* AgCl (No. 194): DFT-HSE06 calculated band-gap energy 2.39 eV [experiment: AgCl (face-centred cubic, Fm-3m): band gap = 3.3 eV]
* SbAsO3 (No. 160): DFT-HSE06 calculated band-gap energy 4.41 eV
* HgF2 (Fm-3m), start: r²SCAN: GW (G0W0@r²SCAN) calculated band-gap energy 3.64 eV
* GaNbCl7 (Immm): DFT-HSE06 calculated band-gap energy 2.32 eV
* ZnWN2 (No. 187): B3LYP calculated band-gap energy 0.00 eV
* LiCdPS4 (No. 82): an optimally tuned hybrid with spin-orbit coupling calculated band-gap energy 4.80 eV
* Ba4Mg3Ge20 (No. 223): DFT-r2SCAN calculated band-gap energy 0.00 eV
* Pb2InI5 (No. 140): DFT-HSE06 calculated band-gap energy 2.41 eV
* AlI3 (No. 62): DD-r²SCANH with spin-orbit coupling calculated band-gap energy 4.69 eV
* PdSnS (No. 29): DFT-HSE06 calculated band-gap energy 0.39 eV
* ordered Cs0.4Li0.6I (No. 12): DFT-HSE06 calculated band-gap energy 4.96 eV
* InSnPS (P3m1): DFT-HSE06 calculated band-gap energy 1.12 eV
* KI5O12 (No. 5), start: r²SCAN: GW (G0W0@r²SCAN) calculated band-gap energy 4.65 eV
* LiBe3AlS5 (No. 1): GW (G0W0@r²SCAN) calculated band-gap energy 4.99 eV
* LaBi3O4S2 (P21): DFT-HSE06 calculated band-gap energy 2.74 eV
* Ti2MoCd (No. 65): r²SCAN+rVV10 calculated band-gap energy 0.00 eV
* GaSbO4 (No. 13): DFT-HSE06 calculated band-gap energy 3.42 eV
* ZnWO4 (P2/c): DD-r²SCANH with spin-orbit coupling calculated band-gap energy 5.04 eV
* AlSi3C3N (No. 20): r²SCAN+D4 calculated band-gap energy 1.86 eV
* ScRu2Si2 (No. 57): DFT-r2SCAN calculated band-gap energy 0.00 eV
* Y3Pd2Pt4In3 (No. 12): DFT-PBEsol calculated band-gap energy 0.00 eV
* YSc (No. 227): r²SCAN+rVV10 calculated band-gap energy 0.00 eV
* LiTb3SnTe3 (Pm-3m): DFT-HSE06 (remark: 4f levels left out) calculated band-gap energy 0.00 eV
* KNbMoO6 (No. 8): DFT-r2SCAN calculated band-gap energy 3.00 eV